Computed values

Task: estimate the optB88-vdW result for Ge2BiSb3Te4Se4 [Cm] (remark: doubtful: it includes the strain energy of another functional's geometry).
Answer: energy of mixing from Ge2BiSb3Te8 and Ge2BiSb3Se8 in the Cm structure 21.88 meV/atom